Computed values

## Pt5La (P6/mmm), neutral Pt-site vacancy
r²SCAN with the RPA's correction results
RPA-corrected platinum vacancy formation energy: 1.24 eV

## InPt2Sb (P-6m2), neutral Pt-site vacancy
r²SCAN with the RPA's correction results
RPA-corrected platinum vacancy formation energy: 1.42 eV

## Pt2Ti (Immm), neutral Pt-site vacancy
r²SCAN with the RPA's correction results
RPA-corrected platinum vacancy formation energy: 2.38 eV